According to DFT-r2SCAN, tetragonal La-Sc-Zn-In compound LaScZnIn (No. 131) has a density of 5.976 g/cm³, a mean distance to the nearest neighbour of 3.203 Å, a lattice constant a of 5.203 Å, a lattice constant c of 7.473 Å and a mean distance from La to its 8 nearest neighbours of 3.203 Å.
According to DFT-r2SCAN, a (11-20) slab of rhombohedral ZnAlAsS (No. 160) (7.8 Å film) has an ionization potential of 5.95 eV.
According to optB88-vdW, orthorhombic niobium molybdenum rhenium selenide (Nb2MoReSe8) (No. 25) has a density of states within about 0.4 eV of the Fermi level of 0.506 states/eV per atom.
According to DFT (LDA), Mo_Sn in cubic tin sulfide (SnS2) (No. 227) (1 in 16) has a net spin moment of the cell of 2.001 μB and a largest spin moment on one atom of 1.207 μB.
According to DFT-HSE06, the (110) surface of MgW4Ir5 (P4/mmm) (7.9 Å film) has a work function of 4.88 eV.
According to optB88-vdW, the (001) surface of Y4Ge2N (I4/mmm) (7.5 Å film) (remark: doubtful: it includes the strain energy of another functional's geometry) has a surface energy of 1.00 J/m².
According to DFT-PBEsol, N_O (6-fold site) in monoclinic Ca4O3F2 (No. 12) (1 in 9) (remark: doubtful) has a calculated widest gap near the Fermi level of 2.861 eV.
According to HSE12s, Ti5V3C4 (Cm) has a density of states within about 0.4 eV of the Fermi level of 0.513 states/eV per atom.
At the rVV10 level, tetragonal Sc-Nb-Zn compound Sc2NbZn (No. 123) (remark: doubtful: it includes the strain energy of another functional's geometry) shows an energy of formation of -0.12 eV per atom.
At the r²SCAN+D3(BJ) level, Zr substituting for Hf in HfSe3 (P21/m) (1 in 8) shows a density of states within about 0.4 eV of the Fermi level of 0.079 states/eV per atom.
According to DFT-r2SCAN, neutral V_As in trigonal GaAl3N3As (No. 156) (32-atom cell, from the pure elements) has a defect formation energy of -0.34 eV.
According to DFT-HSE06, PrTlMo2O8 (P4/nnc) has a largest spin moment on one atom of 1.889 μB.
At the PET-MAD-S 1.6 (machine-learned potential) level, Zr_Ca in orthorhombic Ca-Mg-Ni-In compound CaMgNi2In4 (No. 38) (1 in 4) shows a substitution energy of 0.37 eV.
According to SevenNet-0 (machine-learned potential), a neutral Bi vacancy in Pd3AuBi2Sb6 (R-3) (48-atom cell, from the pure elements) has a defect formation energy of 0.66 eV.
At the M08-HX level, neutral V_As (site 1 of 2) in orthorhombic potassium arsenide (K2As3) (No. 69) (30-atom cell) (remark: doubtful) shows a calculated widest gap near the Fermi level of 1.988 eV.
According to DFT-PBEsol, Pt_Co in cubic molybdenum cobalt silicide (MoCoSi) (No. 216) (1 in 8) has a lattice constant a of 5.537 Å, a mean distance from the doped site to its 8 nearest neighbours of 2.532 Å and a change in volume per atom of 2.540 %.
According to DFT-r2SCAN, tetragonal Ba-Zn-Al compound BaZnAl3 (No. 119) has an energy of formation of -0.26 eV per atom.
According to DFT-PBEsol, a neutral O vacancy in SrPbTeO6 (P312) (27-atom cell, from the pure elements) has a defect formation energy of 2.40 eV.
According to DFT (LDA), Sc substituting for Al (site 1 of 2) in D022 TiAl3 (I4/mmm) (1 in 27) has a density of states within about 0.4 eV of the Fermi level of 0.521 states/eV per atom.
According to LAK, a (100) slab of tetragonal KBH4 (9.3 Å film) has an electron affinity of 0.80 eV.
At the DFT-HSE06 level, monoclinic Ni-Zn-Sn compound Ni2ZnSn4 (No. 12) shows a calculated band gap of 0.00 eV.
At the DFT-r2SCAN level, a (010) slab of monoclinic Co-Ni compound CoNi2 (No. 15) (11.0 Å film) shows a mean distance to the nearest neighbour of 2.405 Å, a distance between the film's outermost nuclei of 9.770 Å and a shortest distance between two atoms of 2.380 Å.
At the DFT-r2SCAN level, the (100) surface of Sc2Se (Pnma) (10.8 Å film) shows a work function of 3.51 eV.
At the DFT-HSE06 level, Si_Ge (site 1 of 2) in tetragonal La8Ge5Bi (No. 82) (1 in 10) shows a density of states within about 0.4 eV of the Fermi level of 0.504 states/eV per atom.
According to MACE-MPA-0+D3(BJ) (machine-learned potential), an atomically thin sheet of monoclinic IrPS3Se (No. 12) (1 layer) has an energy of formation of -0.24 eV per atom.
According to mTASK, Sr5InAl8 (R-3m) has a density of states within about 0.4 eV of the Fermi level of 0.341 states/eV per atom.
At the DFT-HSE06 level, the (010) surface of Ag5BiTe6 (C2/m) (6.2 Å film) shows a density of states within about 0.2 eV of the Fermi level of 0.539 states/eV per atom.
At the PET-MAD-S 1.6 (machine-learned potential) level, monoclinic Al3BAs3P (No. 8) shows a volume of 19.8 Å³ per atom.
At the DFT-HSE06 level, tetragonal yttrium silicide (Y5Si3) (No. 140) shows a density of states within about 0.4 eV of the Fermi level of 0.843 states/eV per atom.
At the DFT-HSE06 level, a (001) slab of orthorhombic bismuth indium oxide (BiInO3) (No. 62) (5.6 Å film) shows a calculated band gap of 3.66 eV.
According to PET-OMat-S (machine-learned potential), a (110) slab of monoclinic cadmium manganese oxide (Cd2Mn3O8) (No. 12) (10.0 Å film) (remark: not the ground state) has a surface energy of 1.00 J/m².
At the DFT-r2SCAN level, neutral Sc_Ge in monoclinic YScGe2O7 (No. 5) (33-atom cell) shows a calculated widest gap near the Fermi level of 4.167 eV and a calculated gap between filled and empty levels of 0.554 eV.